Simulation summary

Compound, System, Theory, Remark, Segregation energy from a substitutional site in bulk Al3Sc (negative if bound) (most stable site) [eV]
Ru_Sc substitution at the CSL Σ3 (112)[1-10] symmetric tilt boundary in Al3Sc with the L1_2 structure, 1.64 nm² per solute atom, DFT-r2SCAN, not checked against measurements, -1.47
Ni_Al at the Al3Sc(111)//Ti(0001) CSL interface, "one solute atom per 0.87 nm², with Ti strained -1.6% and -1.6% to fit a 1:4 surface-cell match at 0° rotation", DFT-r2SCAN, "not checked against measurements; an idealized interface, with no sites tried inside the Ti", 0.30